Q: What does SevenNet-l3i5 (machine-learned potential) give for La2AsO2 [I4/mmm, No. 139] (remark: without LO-TO splitting)?
A: The highest phonon wavenumber at q = 0 (without LO–TO splitting) is 455 cm-1.

Task: estimate the MACE-MPA-0 (machine-learned potential) result for ZrPtSi [Pnma, No. 62] (-3% (001) biaxial strain).
Answer: frequency of the lowest Γ-point optical mode (negative values denote imaginary frequencies) 88.80 cm-1

Task: estimate the RPBE result for TiTaMoAl9 [Fmm2, No. 42] (remark: doubtful: it includes the strain energy of another functional's geometry).
Answer: heat of formation -0.35 eV per atom

Q: What does GGA-PBEsol give for Sr2CaTi3O9 [P4/mmm] (at 6 GPa) (remark: doubtful)?
A: The harmonic average of the effective mass of holes over crystal directions is 1.104 m0.

Q: What does PET-OMat-S (machine-learned potential) give for a sheet of TiSSe (+3% biaxial strain in its plane) (remark: without LO-TO splitting)?
A: The highest phonon wavenumber at q = 0 (without LO–TO splitting) is 332 cm-1.

Q: What does r²SCAN give for Au2Na [Fd-3m]?
A: The density of states within about 0.2 eV of the Fermi energy is 0.229 states/eV per atom.

Task: estimate the PET-OMat-S (machine-learned potential) result for HgIn2S4 [I-4, No. 82].
Answer: heat of formation -0.45 eV per atom

Q: What does LAK give for TiNbSi2 [Cmmm, No. 65] (+2.4% (001) biaxial strain)?
A: The density of states within about 0.2 eV of the Fermi energy is 0.452 states/eV per atom, the strain energy is 10.87 meV atom⁻¹ and the mean biaxial stress (tension positive) is 4.618 GPa.